Simulation summary

When Ca_C in diamond (C) is calculated with r2SCAN (remark: the spin is unsure), the on-site magnetic moment of Ca in the -1 charge state, integrated over the PAW sphere is 0.13 μ_B.